First-principles data

RPBE on r²SCAN geometries run on N₃Nb₄ (space group #139), vacancy-assisted Hf migration, substitutional on the Nb site, paired with a Nb vacancy, chemical potentials limited by the elemental phases or spontaneous vacancy formation, competing compounds neglected (remark: the same calculation in r2SCAN missed its lab check; diffusion in real samples may be far faster) finished: Ea for diffusion, equilibrium cv, Nb-rich = 5.05 eV, Ea for diffusion, equilibrium cv, N-rich = 3.68 eV